Simulation summary

| formula | space group | functional | energy above hull [meV/atom] | cohesive energy [eV/atom] | density [g/cm³] |
|---|---|---|---|---|---|
| CeNCl | P4/nmm | r2SCAN | 0.0 | 5.51 | 5.78 |